Q: What does DD-PBE0 on HSE06 geometries give for the N-N pair (N_O–N_O) in MgO (Fm-3m) (q = +3, S = 1/2, approximately C_2v symmetry)?
A: The spin population summed over all Mg atoms is 0.09 electrons, the spin population summed over all N atoms is 0.85 electrons and the spin population summed over all O atoms is 0.06 electrons.